{"compound": "α-quartz germania", "space_group": "P3121", "system": "fluorine–vacancy defect pair (F_O–V_O), charge state +1", "method": "r²SCAN", "remark": "such values missed their lab check", "initial-state chemical shift of the germanium 2p binding energy for one atom 3.3 Å from the centre of the defect, referenced to the perfect lattice [eV]": 0.67, "initial-state chemical shift of the oxygen 1s binding energy for one atom 3.4 Å from the centre of the defect, referenced to the perfect lattice [eV]": 0.56, "initial-state chemical shift of the oxygen 1s binding energy for one atom 3.5 Å from the centre of the defect, referenced to the perfect lattice [eV]": 0.49, "initial-state chemical shift of the oxygen 1s binding energy for one atom 3.7 Å from the centre of the defect, referenced to the perfect lattice [eV]": 0.81, "initial-state chemical shift of the oxygen 1s binding energy for one atom 4.0 Å from the centre of the defect, referenced to the perfect lattice [eV]": 0.89, "initial-state chemical shift of the oxygen 1s binding energy for one atom 4.1 Å from the centre of the defect, referenced to the perfect lattice [eV]": 0.69}